Calculated properties

Calculations on substitutional O on the N site (site 3 of 6) in AlGa3In2N6 in #156 (1/24 substitution) with DFT-PBEsol (remark: doubtful) yield a substitution energy E_sub of -1.49 eV.

Calculations on substitutional Zr on the Sc site in Sc2Ge2S5 in #164 (1/8 substitution) with rev-vdW-DF2 yield a substitution energy E_sub of 1.24 eV.

Calculations on Mn substituting for Si in β-tin Si in I41/amd (1 in 32) with DFT-PBE yield a substitution energy E_sub of 0.29 eV.

With PBE+D3(BJ), we obtain for Se substituting for S (next to 3 Re) in SnReS4 in P-6m2 (1 in 16) a substitution energy E_sub of 0.16 eV.

Calculations on substitutional Li on the Mg site in MgKAs in #59 (1 in every 8, with -3% equibiaxial strain parallel to (100) in the ordered crystal's frame) with DFT-PBE yield a substitution energy E_sub of 0.80 eV.

With DFT (LDA), we obtain for substitutional Ge on the Sb site in GaAlSbBi in #160 (1/7 substitution) (remark: doubtful) a substitution energy E_sub of 0.44 eV.

With PET-OMat-S (machine-learned potential), we obtain for substitutional Sn on the Li site (site 1 of 2) in Ag2Mg3Li3 in #38 (1/12 substitution) a substitution energy E_sub of -0.47 eV.

Calculations on Sn substituting for Al (site 2 of 5) in CuAl7 in P2/m (1 in 28) with DFT-PBEsol yield a substitution energy E_sub of 0.68 eV.